First-principles data

PBEsol run on Pb6C5 (C2/m) finished: average Pb-site bond length (5 nearest neighbors) = 2.509 Å